The ligand transfer F* + Si(CH3)4 → CH3* + SiF(CH3)3, which hands CH3 to a top Al atom (originally bonded to 2 O and 2 F) on fluorinated α-Al2O3(0001) with 10.2 F/nm² (surface area of 1.37 nm² per cell) was studied in r2SCAN+rVV10 (remark: the starting site has a lower form), where its C-Al distance at the transition state (a bond that the reaction forms) equals 2.00 Å, its Si-F distance at the transition state (a bond that the reaction forms) equals 2.18 Å, its Si-C distance at the transition state (a bond that the reaction breaks) equals 2.49 Å, its F-Al distance at the transition state (a bond that the reaction breaks) equals 1.73 Å and its lower bound on the transition state's imaginary frequency equals 191 cm-1.